| Crystal | Case | Functional | Remark | Energy relative to AbC AccA stacking [meV per unit cell] |
|---|---|---|---|---|
| bilayer of GaSe-type GaInSe2 (Se-Ga-In-Se from the bottom) on ZrSe2 in AbC BaaB stacking | stacking written from the bottom layer up, anion sites capitalized, lattice mismatch fully accommodated by strain | HSE06-D3(BJ) on r²SCAN+rVV10 geometries | not checked against measurements; sensitive to the layer spacing, which this method didn't relax | 17.06 |